Calculated properties

## c-silicon, substitutional cobalt atom (Co_Si), charge -2, spin 3/2, about Td symmetry, nucleus: Co with 4 Si at 2.31 Å, part of the defect and with the most spin
PBEsol on HSE06 geometries results
remark: transition-metal guests' couplings missed their lab check; sensitive to the k-mesh; the orbital term is left out, and may be large
⁵⁹Co isotropic hyperfine parameter a: -19.7 MHz
⁵⁹Co dipolar hyperfine term A_dip (A_∥ = A_iso + 2A_dip): 0.00 MHz

## 4H-silicon carbide (P63mc), cobalt interstitial (Co_i), 4H polytype, charge +1, spin 1, about C3v symmetry, nucleus: Co with 6 C at 2.12 to 2.29 Å and 6 Si at 2.12 to 2.53 Å, part of the defect and with the most spin
r2SCAN on HSE06 geometries results
remark: transition-metal guests' couplings missed their lab check; the orbital term is left out, and may be large; in a test radical the isotropic part was over 25% off the all-electron value
⁵⁹Co isotropic hyperfine parameter a: -131 MHz
⁵⁹Co dipolar hyperfine term A_dip (A_∥ = A_iso + 2A_dip): -3.35 MHz

## monoclinic HfO2 (P21/c), interstitial Co, charge +1, spin 1, about Ci symmetry, nucleus: Co with 4 O at 2.00 to 2.04 Å and 2 Hf at 2.48 Å, part of the defect and with the most spin
HSE06 results
remark: transition-metal guests' couplings missed their lab check; the orbital term is left out, and may be large
⁵⁹Co isotropic hyperfine parameter a: -114 MHz
⁵⁹Co dipolar hyperfine term A_dip (A_∥ = A_iso + 2A_dip): 44.9 MHz